Calculated properties

When rhombohedral Zr2CrCo3 in No. 166 is calculated with DFT-r2SCAN, the ħω_p is 3.27 eV, the Fermi velocity v_F (rms) is 2.83 ×10⁵ m/s, the resistivity–mean free path product (ρλ) is 13.8 ×10⁻¹⁶ Ω m², the minimum plasma frequency is 3.16 eV, the Drude plasma energy (maximum over directions) is 3.32 eV and the product of resistivity and electron mean free path along the most favourable axis is 13.3 ×10⁻¹⁶ Ω m².

When HfTi2C in R-3m is calculated with DFT-r2SCAN, the ħω_p is 3.31 eV, the Fermi velocity v_F (rms) is 3.09 ×10⁵ m/s, the resistivity–mean free path product (ρλ) is 14.5 ×10⁻¹⁶ Ω m², the minimum plasma frequency is 3.23 eV, the Drude plasma energy (maximum over directions) is 3.35 eV and the product of resistivity and electron mean free path along the most favourable axis is 13.9 ×10⁻¹⁶ Ω m².

We ran DFT-r2SCAN on La2Cu6P3 in P-62m and found that its ħω_p is 3.22 eV, its Fermi velocity v_F (rms) is 3.79 ×10⁵ m/s, its resistivity–mean free path product (ρλ) is 19.4 ×10⁻¹⁶ Ω m², its minimum plasma frequency is 3.04 eV, its Drude plasma energy (maximum over directions) is 3.55 eV and its product of resistivity and electron mean free path along the most favourable axis is 15.0 ×10⁻¹⁶ Ω m².

We ran r2SCAN+U on orthorhombic MnCr2SbO8 in No. 65 and found that its ħω_p is 1.05 eV, its Fermi velocity v_F (rms) is 1.69 ×10⁵ m/s, its resistivity–mean free path product (ρλ) is 82.0 ×10⁻¹⁶ Ω m², its minimum plasma frequency is 0.64 eV, its Drude plasma energy (maximum over directions) is 1.34 eV and its product of resistivity and electron mean free path along the most favourable axis is 51.1 ×10⁻¹⁶ Ω m².

We ran DFT-r2SCAN on Sr2Ni2AsP in P-6m2 and found that its ħω_p is 4.25 eV, its Fermi velocity v_F (rms) is 4.53 ×10⁵ m/s, its resistivity–mean free path product (ρλ) is 15.0 ×10⁻¹⁶ Ω m², its minimum plasma frequency is 0.64 eV, its Drude plasma energy (maximum over directions) is 5.18 eV and its product of resistivity and electron mean free path along the most favourable axis is 10.3 ×10⁻¹⁶ Ω m².

We ran DFT-r2SCAN on monoclinic Ca2Ru2C3 in No. 14 and found that its ħω_p is 2.87 eV, its Fermi velocity v_F (rms) is 3.85 ×10⁵ m/s, its resistivity–mean free path product (ρλ) is 24.9 ×10⁻¹⁶ Ω m², its minimum plasma frequency is 2.13 eV, its Drude plasma energy (maximum over directions) is 3.66 eV and its product of resistivity and electron mean free path along the most favourable axis is 15.0 ×10⁻¹⁶ Ω m².

When Ca2Ni4Sn3Ge in P-4m2 is calculated with DFT-r2SCAN, the ħω_p is 4.71 eV, the Fermi velocity v_F (rms) is 5.62 ×10⁵ m/s, the resistivity–mean free path product (ρλ) is 12.8 ×10⁻¹⁶ Ω m², the minimum plasma frequency is 3.38 eV, the Drude plasma energy (maximum over directions) is 5.25 eV and the product of resistivity and electron mean free path along the most favourable axis is 9.96 ×10⁻¹⁶ Ω m².

We ran DFT-r2SCAN on Ti4C in R-3m and found that its ħω_p is 2.84 eV, its Fermi velocity v_F (rms) is 2.39 ×10⁵ m/s, its resistivity–mean free path product (ρλ) is 15.3 ×10⁻¹⁶ Ω m², its minimum plasma frequency is 2.11 eV, its Drude plasma energy (maximum over directions) is 3.14 eV and its product of resistivity and electron mean free path along the most favourable axis is 12.8 ×10⁻¹⁶ Ω m².